We ran rev-vdW-DF2 on WSeTe (space group Pnma) and found that its average volume per atom is 23.4 Å^3/atom.